DFT results

According to PBE, cubic perovskite NiKF₃ in Pm3̄m, cubic has a length of lattice vector a of 4.060 angstrom, a ρ of 3.842 g/cm^3, a mean nearest-neighbour (NN) spacing of 2.198 angstrom, a minimum first-shell coordination distance d_min of K of 2.871 angstrom and a maximum first-shell bond length around potassium of 2.871 angstrom. When it is measured, a = 4.01 Å (perovskite) and the density is 3.99 g/cm³ (perovskite).

According to r²SCAN+rVV10, PbSi₄C₃Ge₂ in R3m, rhombohedral (at 6 gigapascals) has a length of lattice vector a of 3.111 angstrom, a c lattice constant of 51.27 angstrom, a ρ of 5.805 g/cm^3 and a mean nearest-neighbour (NN) spacing of 2.066 angstrom.

According to r²SCAN, AlGa₂Sb₃ in C2/m, monoclinic ((001) plane strained biaxially by +1%) has a length of lattice vector a of 6.045 angstrom, a cell parameter along the b axis of 5.756 angstrom, a c lattice constant of 8.138 angstrom, a ρ of 6.274 g/cm^3, a mean nearest-neighbour (NN) spacing of 2.878 angstrom and a minimum first-shell coordination distance d_min of Sb of 2.878 angstrom.

At the PBEsol level, GeSi₅N₈ in Pm, monoclinic (uniaxial strain ∥ [001]: -1.2%) shows a length of lattice vector a of 7.685 angstrom, a cell parameter along the b axis of 2.943 angstrom, a c lattice constant of 7.610 angstrom, a ρ of 3.598 g/cm^3, a mean nearest-neighbour (NN) spacing of 1.738 angstrom and a minimum first-shell coordination distance d_min of N of 1.716 angstrom.